{"formula": "gas-phase reaction Al(CH3CH(CH2)CH3)Cl2 → Al(CH3CHCH2)Cl2 + CH3", "xc": "r²SCAN+rVV10//PBE0-D3(BJ)", "remark": "not checked against measurements", "molar reaction enthalpy at 298 K [kJ/mol]": 291.7}
{"formula": "gas-phase reaction Se(NEtMe)2 → Se(NHMe)(NEtMe) + C2H4", "xc": "ωB97M-V//PBE0-D3(BJ)", "remark": "not checked against measurements", "enthalpy change of the reaction at 298 K [kJ/mol]": 80.7, "G(products) − G(reactants) at 298 K and 1 bar [kJ/mol]": 31, "G(products) − G(reactants) at 500 K and 1 bar [kJ/mol]": -5, "G(products) − G(reactants) at 700 K and 1 bar [kJ/mol]": -39}
{"formula": "gas-phase reaction CoCp(CO) + B(OH)(OSiH3)2 → CoH(OB(OSiH3)2)Cp(CO)", "case": "second reactant: a molecular model of boron's hydroxyl; surface modeled: silica", "xc": "r²SCAN-D4//ωB97X-D3(BJ)", "remark": "not checked against measurements", "ΔH of reaction at 298 K [kJ/mol]": -25.8}
{"formula": "the gas-phase ligand exchange RhCl(CO)2 + Al(CH3)3 → Rh(CH3)(CO)2 + Al(CH3)2Cl", "xc": "PBE0-D3(BJ)//ωB97X-D3(BJ)", "remark": "not checked against measurements", "ΔH of reaction at 298 K [kJ/mol]": -32.4}